Task: estimate the DFT (r2SCAN) result for triclinic Ra3Ge2B6O16 (space group P-1, No. 2).
Answer: occupation n_4s per Ge atom 0.6, normalized first moment of the occupied Ge 4s projected density of states about the VBM -8.34 eV, occupation n_4p per Ge atom 1.0, normalized first moment of the occupied Ge 4p projected density of states about the VBM -5.03 eV, occupation n_2p per B atom 1.1 and normalized first moment of the occupied B 2p projected density of states about the VBM -5.34 eV

Task: estimate the r2SCAN+rVV10 result for tetragonal Ra4PbS5 (space group I4, No. 79).
Answer: occupation n_6s per Pb atom 1.9, normalized first moment of the occupied Pb 6s projected density of states about the VBM -6.45 eV, occupation n_6p per Pb atom 1.6, occupation n_3p per S atom 5.3 and normalized first moment of the occupied S 3p projected density of states about the VBM -0.95 eV

Task: estimate the DFT (r2SCAN) result for Ni15Sb4As (space group P4/mmm).
Answer: occupation n_3d per Ni atom 8.9, Ni 3d-band center vs. EF (occupied states) -2.06 eV, occupation n_5s per Sb atom 1.6, Sb 5s-band center vs. EF (occupied states) -11.12 eV, occupation n_5p per Sb atom 3.5 and Sb 5p-band center vs. EF (occupied states) -5.50 eV

Q: What does DFT (r2SCAN) give for LaRhC2 (space group Cc)?
A: The occupation n_5d per La atom is 1.8, the La 5d-band center vs. EF (occupied states) is -3.55 eV, the occupation n_4f per La atom is 0.2, the La 4f-band center vs. EF (occupied states) is -2.23 eV, the occupation n_4d per Rh atom is 8.0 and the Rh 4d-band center vs. EF (occupied states) is -2.91 eV.

Q: What does DFT (r2SCAN) give for tetragonal La14ZnIn (space group P4/mmm, No. 123)?
A: The occupation n_5s per In atom is 1.2, the In 5s-band center vs. EF (occupied states) is -5.19 eV, the occupation n_5p per In atom is 2.1 and the In 5p-band center vs. EF (occupied states) is -1.24 eV.

Task: estimate the DFT (r2SCAN) result for orthorhombic Sc6Ga5Sb (space group Cmmm, No. 65).
Answer: occupation n_5s per Sb atom 1.5, Sb 5s-band center vs. EF (occupied states) -10.30 eV, occupation n_5p per Sb atom 3.6 and Sb 5p-band center vs. EF (occupied states) -3.72 eV

Q: What does DFT (r2SCAN) give for Y2Pt2Ga (space group C2/c)?
A: The occupation n_4d per Y atom is 2.0, the Y 4d-band center vs. EF (occupied states) is -2.76 eV, the occupation n_5d per Pt atom is 8.9, the Pt 5d-band center vs. EF (occupied states) is -3.83 eV, the occupation n_4s per Ga atom is 1.2 and the Ga 4s-band center vs. EF (occupied states) is -6.91 eV.

Q: What does DFT (r2SCAN) give for hexagonal Sr5Cu4 (space group P63/mcm, No. 193)?
A: The occupation n_3d per Cu atom is 9.9 and the Cu 3d-band center vs. EF (occupied states) is -2.75 eV.